compound; symmetry; system; functional; remark; result
half-Heusler YPdSb; F-43m; (100) surface; the study of adsorption in HSE06 (starting from r2SCAN+rVV10's structures); at this coverage; ΔE_H* (HSE06) 0.36 eV
ZrPt2; Pnma; (013) surface; the study of adsorption in HSE06 (starting from r2SCAN's structures); -; "ΔE_H* (HSE06) -0.56 eV; adsorption energy E_ads of OH calculated with the HSE06 hybrid functional -1.47 eV; ΔE_ads(H) − ΔE_ads(OH) (HSE06) 0.91 eV"
Cu5Ge; C2/m; (001) surface; the study of adsorption in HSE06 (starting from r2SCAN's structures); -; "ΔE_H* (HSE06) 0.29 eV; adsorption energy E_ads of CO calculated with the HSE06 hybrid functional -0.25 eV; ΔE_ads(H) − ΔE_ads(CO) (HSE06) 0.54 eV"
Cs5RbPtTe2; Amm2; (010) surface, slab: large; the study of adsorption in HSE06 (starting from r2SCAN+rVV10's structures); -; ΔE_H* (HSE06) -0.32 eV
CuAg5Zn4Al2; Pmm2; (001) surface; the study of adsorption in HSE06 (starting from r2SCAN's structures); -; "ΔE_H* (HSE06) 0.07 eV; adsorption energy E_ads of CO calculated with the HSE06 hybrid functional -0.52 eV; ΔE_ads(H) − ΔE_ads(CO) (HSE06) 0.59 eV"
KPtVS4; P42/mnm; (001) surface, slab: large; the study of adsorption in HSE06 (starting from r2SCAN+rVV10's structures); -; ΔE_H* (HSE06) 0.30 eV
PtIn; P6/mmm; (0001) surface; the study of adsorption in HSE06 (starting from r2SCAN's structures); -; ΔE_H* (HSE06) -0.63 eV
Nd2ThO4Te; P4/mmm; (001) surface; the study of adsorption in HSE06 (starting from r2SCAN's structures); -; ΔE_H* (HSE06) 1.24 eV
Ni2W(CN)8; I4/mcm; (101) surface; the study of adsorption in HSE06 (starting from r2SCAN's structures); -; ΔE_H* (HSE06) -1.43 eV
epsilon1-Cu3Ge; -; (001) surface; the study of adsorption in HSE06 (starting from r2SCAN's structures); -; "ΔE_H* (HSE06) -0.21 eV; ΔE_S* (HSE06) -0.54 eV; difference in adsorption energies (H minus S) at the HSE06 level 0.33 eV"
Hf5Ge4; Pnma; (101) surface; the study of adsorption in HSE06 (starting from r2SCAN's structures); -; ΔE_H* (HSE06) -1.29 eV
Sc2Hf3CN4; I4/mmm; (001) surface; the study of adsorption in HSE06 (starting from r2SCAN's structures); -; ΔE_H* (HSE06) 0.35 eV